{"compound": "a-InGaZnO (In:Ga:Zn = 10:1:1)", "system": "O atom (bonded to 3 In and 1 Ga; 3.53 Å from the defect) at interstitial H (charge -1; as H on metal; nearest metals In at 1.8 Å, Ga at 2.3 Å, In at 2.9 Å, In at 2.9 Å and In at 3.7 Å)", "method": "r²SCAN", "remark": "such values missed their lab check; a learned potential made the glass; usually not the lowest form at this charge", "¹⁷O QCC (C_Q) [MHz]": -1.67, "asymmetry ηQ of the quadrupole coupling tensor": 0.89}
{"compound": "layered hexagonal Al₀.₇₅Sc₀.₂₅N held planar, containing substitutional oxygen on 6.25% of anion sites compensated by vacancies on 2.08% of cation sites", "system": "clamped to the wurtzite phase's (0001) plane at -1% biaxial strain, one quasi-random Al35Sc12N45O3 cell", "method": "r²SCAN", "remark": "not checked against measurements", "ΔE relative to the wurtzite film [meV per formula unit]": 359.7}
{"compound": "4H-SiC", "space_group": "P6₃mc, #186", "system": "defect pair of silicon-site beryllium and silicon-site titanium, 4H polytype, charge 0, spin 1, on the hexagonal site of Si and the quasi-cubic site of Si, about Cs symmetry, nucleus: Ti with 4 C at 1.99 to 2.06 Å, part of the defect, 4.33 Å from the atom with the most spin", "method": "r²SCAN on HSE06 geometries", "Voronoi atomic spin population ρ [electrons]": 0.098}
{"compound": "otherwise clean Ge(001)-2×1", "system": "reaction SiH2Cl* → SiHCl* + H* (decomposition of an adsorbed fragment; the group's H moves to a surface Ge atom that is bonded to its site, and its Si atom bonds to a surface Ge atom that is bonded to its site) at neighbouring atoms of two dimers in one row (Ge-SiH2Cl and Ge-Cl), 2.56 nm² cell", "method": "HSE06-D3(BJ)//r²SCAN+rVV10", "remark": "r2SCAN+rVV10 missed its lab check on barriers; a state with two lone dangling bonds may have a lower, spin-polarized form; the reference surface relaxed to a lower form", "Ea [eV]": 0.77}
{"compound": "am-In₂O₃", "system": "O atom (bonded to 4 In; 2.94 Å from the defect) at an O vacancy (charge +2; the missing O was bonded to 3 In; nearest metals In at 2.1 Å, In at 2.2 Å, In at 2.4 Å, In at 2.8 Å and In at 3.3 Å)", "method": "HSE06 on r²SCAN geometries", "remark": "such values missed their lab check; a learned potential made the glass", "¹⁷O QCC (C_Q) [MHz]": 2.82}
{"compound": "Si(100)-(2×1), with one NH2 and one H on each dimer, and every NH2 on the same side of the row", "system": "etch step (*Si)2(*SiH)Si(NH2) + HCl(g) → (*Si)2SiCl(NH2) + *SiH2 (HCl breaking the Si-Si dimer bond), 1.18 nm² cell", "method": "transition-state theory on RPBE//r²SCAN+rVV10", "remark": "r2SCAN+rVV10 missed its lab check on barriers; a higher saddle may lie on the way", "log10 of the rate of passage through the TS in s⁻¹ per free site from the gas-phase reactant at 1 Torr and 250 °C": -7.5, "log10 of the rate of passage through the TS in s⁻¹ per free site from the gas-phase reactant at 1 Torr and 600 °C": -3.2}
{"compound": "gaseous Ta(OMe)3", "system": "name: trimethoxotantalum", "method": "binary-encounter-Bethe (BEB) theory on G0W0 levels//ωB97X-D3(BJ)", "remark": "not checked against measurements", "total electron-impact ionization cross section at 50 eV [Å²]": 20.2, "total electron-impact ionization cross section at 70 eV [Å²]": 21.2, "total electron-impact ionization cross section at 100 eV [Å²]": 20.7, "total electron-impact ionization cross section at 200 eV [Å²]": 16.6, "total electron-impact ionization cross section at 500 eV [Å²]": 9.83, "total electron-impact ionization cross section at 1000 eV [Å²]": 5.99}
{"compound": "bare CoSi2(111), ending in a Si-Co-Si trilayer", "system": "ordered monolayer of the thiol C18H38S (R-SH → RS* + ½ H2, R = octadecyl), 4.1 molecules per nm², 2 per cell", "method": "rev-vdW-DF2", "remark": "this kind of calculation missed its lab check", "height of the monolayer's topmost atom above that of the uncoated surface, excluding hydrogen atoms [Å]": 18.4}
{"compound": "a single Fe adatom on bare NiSi(010), in the setting Pnma, whose b is the shortest axis", "method": "transition-state theory on r²SCAN+rVV10", "remark": "this method missed its lab check on barriers; probably depends on the cell's size; functionals disagree on its spin; the thin slab distorts; the surface is metastable, as it has a lower form", "hopping rate per path in the easiest direction at 25 °C [s⁻¹]": 4.5e-05, "hopping rate per path in the easiest direction at 100 °C [s⁻¹]": 0.12, "hopping rate per path in the easiest direction at 250 °C [s⁻¹]": 1000, "hopping rate per path in the easiest direction at 400 °C [s⁻¹]": 160000}
{"compound": "first transition state (TS1) along the pathway by which HBr breaks the Zn–Te bond of Zn(OH)(H₂O)₂-TeH (a cluster representing ZnTe) in water", "system": "3 further explicit waters, etchant at 1 mol/L, its parts already together, a path on which the metal first binds the new group; at this point: Zn-Br forms", "method": "B3LYP-D4/C-PCM", "distance between the central Zn and the leaving Te [Å]": 2.568, "magnitude of the imaginary wavenumber [cm⁻¹]": 52, "incipient Zn–Br bond length [Å]": 3.134, "∠(forming bond, bond to LG) [°]": 93}
{"compound": "TaC", "space_group": "Fm3̄m, #225", "system": "sulfur at an interstitial site, S takes a site of C and pushes that atom out, under 1 bar of S2, if no compound forms", "method": "PBEsol on rescaled r²SCAN geometries", "remark": "not checked against measurements; the small cell strains the interstitial, raising its energy", "log₁₀ solubility of S (S/host atomic ratio) at 100 °C": -89.1, "log₁₀ solubility of S (S/host atomic ratio) at 400 °C": -51.3, "log₁₀ solubility of S (S/host atomic ratio) at 800 °C": -33.8}
{"compound": "bare monoclinic HfO2(001)", "system": "surface Hf atom (bonded to 4 O, and to O and C of the adsorbate; 0.7 Å below the adsorbate-free surface's top heavy atom) beside reacted AlMe2(OiPr) (split into C4H10AlO (on Hf and O) and CH3 (on Hf)), coverage 0.95 per nm²", "method": "r²SCAN+rVV10", "remark": "the surface is metastable, as it has a lower form; other products may be lower", "distance from Hf to its nearest bonded O neighbour [Å]": 1.91, "longest Hf-O bond distance [Å]": 2.23, "r(Hf_surf–O_ads) [Å]": 2.27, "r(Hf_surf–C_ads) [Å]": 2.36}
{"compound": "AlH(CH3)2 adsorbed on Al-terminated θ-CuAl2(001) precovered with 3.8 (Cp) per nm²", "system": "1.83 nm² cell", "method": "optB88-vdW//rev-vdW-DF2", "remark": "the same calculation in rev-vdW-DF2 missed its lab check on clean surfaces; the surface itself rearranges; an adsorbed state may be short-lived; the search may have missed a lower arrangement of the layer", "adsorption energy (negative values indicate binding) [eV]": -0.94}
{"compound": "a-InGaZnO (In:Ga:Zn = 1:4:1)", "system": "O atom (bonded to 1 In and 2 Ga; 3.74 Å from the defect) at an O vacancy holding one H (charge -1; as H on metal; the missing O was bonded to 1 In and 2 Ga; nearest metals In at 1.8 Å, Ga at 1.8 Å, Ga at 2.4 Å, Ga at 3.2 Å and Ga at 3.3 Å)", "method": "HSE06 on r²SCAN geometries", "remark": "such values missed their lab check; a learned potential made the glass; metals trap two of the electrons, and in HSE06 such forms are almost never as stable as charge +1", "¹⁷O QCC (C_Q) [MHz]": 5.18}
{"compound": "reaction Ru(tmm)(CO)3* → Ru(CH2C(CH)CH2)(CO)3* + H* on Al-terminated RuAl(100) precovered with 6.2 CH3 per nm²", "system": "1.61 nm² cell, tmm: trimethylenemethane", "method": "RPBE//rev-vdW-DF2", "remark": "the barrier may be too high, as the path starts above the reactants' lowest state; the barrier may be too low, as DFT didn't follow the whole path; the reactant is unbound in this method, so this means little", "forward activation barrier from the adsorbed reactant [eV]": 2.58}
{"compound": "HI adsorbed on the Ru(0001) surface precovered with 11.8 × 10^14 F atoms/cm²", "system": "1.02 nm² cell", "method": "rev-vdW-DF2", "remark": "this method missed its lab check on clean surfaces; an adsorbed state may be short-lived", "change in adsorbate binding energy from the clean surface (positive = weakened, negative = strengthened) [eV]": 0.24}
{"compound": "SnCl₂ + HBr → SnBrCl + HCl (gas-phase protonolysis)", "method": "ωB97M-V//ωB97X-D3(BJ)", "ratio of the Eckart tunneling-corrected to the uncorrected rate constant for the highest TS at 100 °C": 1, "ratio of the Eckart tunneling-corrected to the uncorrected rate constant for the highest TS at 200 °C": 1, "ratio of the Eckart tunneling-corrected to the uncorrected rate constant for the highest TS at 300 °C": 1, "ratio of the Eckart tunneling-corrected to the uncorrected rate constant for the highest TS at 400 °C": 1}
{"compound": "γ-InSe (R3m) with 6.25 % of the In atoms substituted by Cd, i.e. 1.1×10²¹ Cd per cm³", "system": "bulk layered crystal, periodic array of neutral dopants, site beside 3 Se and 1 In (in its layer's lower half, along z), at the undoped r2SCAN+rVV10 lattice, site symmetry 3m, no spin-orbit coupling", "method": "r²SCAN on r²SCAN+rVV10 geometries", "remark": "not checked against measurements; another form is close in energy, and other methods may prefer it", "free-hole-to-acceptor ratio p/NA": 1}
{"compound": "wurtzite GaN", "space_group": "P63mc", "system": "Ca on Ga's site next to Si on Ga's site, net spin 1 μB at charge +1 and 0 μB at charge 0", "method": "r²SCAN", "remark": "one charge would lose its carrier to a band; such energies were too low in their lab check", "vertical optical emission energy, conduction band to defect, charge +1 before capture [eV]": 2.23, "Franck-Condon photoionization energy for hole release from charge +1 [eV]": 0.13}
{"compound": "hafnon (HfSiO₄)", "system": "hafnium-site carbon", "method": "DD-RSH-CAM", "full width at half maximum of the emission band at room temperature for hole capture at charge -1 [eV]": 1.27}
{"compound": "Ni at the Cu(001)/TiN(001) coincidence interface", "system": "substituting on the most open Cu site, one solute atom per 0.83 nm², matched at 13:9 surface cells, rotated by 33.7°, TiN strained by 1.5% and 1.5%", "method": "r²SCAN", "remark": "not checked against measurements; an idealized interface, with no sites tried inside the TiN", "solute segregation energy, referenced to a substitutional site in bulk Cu (negative values favour segregation) [eV]": 0.10}
{"compound": "monoclinic ZrO₂", "space_group": "P2₁/c, #14", "system": "defect pair of oxygen-site nitrogen and fluorine at an interstitial site, charge -1, spin 1/2, on the O site with 3 Zr at a mean 2.09 Å, about C1 symmetry, nucleus: Zr with 6 O at 2.05 to 2.32 Å and 1 N at 2.18 Å, 2.18 Å from the atom with the most spin", "method": "HSE", "remark": "this charge is never the stable one; the isotropic part lacks core polarization", "anisotropic component (A∥ − A_iso)/2 of the ⁹¹Zr hyperfine tensor [MHz]": 0.46}
{"compound": "amorphous indium gallium oxide with an atomic In:Ga ratio of 1:5", "system": "O atom (bonded to 1 In and 2 Ga; 3.45 Å from the defect) at an O vacancy (charge +2; the missing O was bonded to 3 Ga; nearest metals Ga at 2.1 Å, Ga at 2.5 Å, Ga at 2.8 Å, Ga at 3.1 Å and Ga at 3.2 Å)", "method": "r²SCAN", "remark": "such values missed their lab check; a learned potential made the glass; the sign means little, as η is near 1", "¹⁷O QCC (C_Q) [MHz]": 5.31, "asymmetry ηQ of the quadrupole coupling tensor": 0.90}
{"compound": "(Sb, N)-codoped TiO₂ in the α-PbO₂ structure (1 Sb_Ti + 1 N_O in 16 f.u.)", "system": "lowest arrangement found, stress-free, space group P1", "method": "r²SCAN+rVV10", "remark": "not checked against measurements; the α-PbO2-type cell's phonons weren't tested", "min. lattice const. [Å]": 4.549, "length of the second-longest cell vector [Å]": 4.908, "largest lattice constant [Å]": 5.512, "formula unit volume Vfu [Å3]": 30.76, "largest atomic shift from an ideal position [Å]": 0.14}
{"compound": "interstitial Ta in amorphous Al₂O₃", "system": "charge 0, mean over cells' lowest sites", "method": "r²SCAN", "remark": "not checked against measurements; a learned potential made the glass", "E_sol vs. bulk Ta [eV]": 4.41, "incorporation energy relative to an isolated Ta atom [eV]": -3.51}
{"compound": "H:Si₀.₅Ge₀.₅(100)-(2×1) with both atoms of every dimer singly H-terminated", "system": "C atom (in C4H12NSi; bonded to 3 H and C; one of 2 alike) of the adsorbed product of the step Si-H* + SiH2(NEt2)2 → Si-SiH2(NEt2)* + HNEt2, coverage 0.82 per nm²", "method": "PBEsol ΔSCF on r²SCAN+rVV10 geometries", "remark": "not checked against measurements; one random arrangement of the alloy; the product may have lower forms", "C 1s CLS referenced to C bonded to 3 H and C in the free SiH2(NEt2)2 molecule [eV]": -0.81}
{"compound": "a shorted capacitor of polar (Pca21) ZrO2 (001) between Si-ended NiSi2(001) electrodes", "system": "8 cation planes thick, fluorite-type NiSi2 strained to fit the film, abrupt single-domain model, polarization counted from cubic fluorite", "method": "r²SCAN+rVV10", "remark": "not checked against measurements; the electrode is strained by up to 5.8%; an electrode reconstructed", "out-of-plane electric field E_film (negative if opposed to the polarization P) [MV/cm]": -0.6}
{"compound": "reaction Co(iPr-amd)2* → Co(CH3CH(CH2)NC(CH3)NCH(CH3)CH3)(iPr-amd)* + H* on Co/Si-terminated CoSi(100) precovered with 2.6 CH3 per nm²", "system": "1.56 nm² cell, iPr-amd: N,N'-diisopropylacetamidinate", "method": "rev-vdW-DF2", "stretched C-H bond length in the TS geometry (bond breaking) [Å]": 1.56, "imaginary frequency of the transition state (magnitude, rigid slab) [cm⁻¹]": 900, "transition-state net Bader charge of the adsorbate [e]": -1.41, "ZPVE correction to the forward barrier height [eV]": -0.15}
{"compound": "reaction Zr(CH₃)₂* + H* → Zr(CH₃)* + CH₄* on Si-terminated ZrSi₂(021) (axes c < a < b)", "method": "rev-vdW-DF2", "remark": "the saddle is only one stage's, and another may be higher; DFT didn't follow the whole path", "stretched Zr-C bond length in the TS geometry (bond breaking) [Å]": 2.38, "forming C-H bond distance at the TS [Å]": 1.68, "imaginary frequency of the transition state (magnitude, rigid slab) [cm⁻¹]": 745, "transition-state net Bader charge of the adsorbate [e]": 0.44, "ZPVE correction to the forward barrier height [eV]": -0.03}
{"compound": "one Cl atom on free-standing graphene with one O_4V_2 centre (a divacancy whose 4 rim atoms are O)", "method": "HSE06-D3(BJ) on r²SCAN+rVV10 geometries", "remark": "r2SCAN+rVV10 missed the one such barrier measured; bonds of the sheet break open; partly strain, at r2SCAN+rVV10's lattice constant", "ETS for permeation (relative to the free atom) [eV]": 1.13, "energy relative to ½ Cl₂ at the transition state for passing through [eV]": 2.45, "energy relative to an adatom on the pristine sheet, at the transition state for passing through [eV]": 1.81}
{"compound": "a-Al₂O₃/bixbyite In₂O₃(001)", "system": "In atom (bonded to 5 O at 2.06 to 2.22 Å and 1 Cl at 2.45 Å; bonded to the added Cl; 4.0 Å into the bixbyite In2O3 from the interface) at an O vacancy with added Cl (charge +1; 2.5 Å into the bixbyite In2O3 from the interface) in a stack", "method": "HSE", "remark": "one small model of the interface; includes a wider rearrangement of the stack", "In IAO charge (ground state) [e]": 1.16}
{"compound": "WBr₅ + HI + H₂ thermal ALD of W on an W(110) substrate, reactants dosed in the order listed", "system": "doses: 10 Pa for 2 s then 100 Pa for 10 s then 100 Pa for 10 s, with 5 s purges", "method": "a mean-field microkinetic model on RPBE//rev-vdW-DF2 (worse than guessing on published processes)", "remark": "this model missed its lab check; depends on steps whose barriers are unknown", "ALD window lower temperature limit, 50–400 °C scan [°C]": 225}